First-principles data

Crystal & Space group & Theory & Mean atomic volume [Å3/atom] \\
\hline
BiPb$_{2}$NbO$_{6}$ & Pmm2 & r2SCAN & 16.9 \\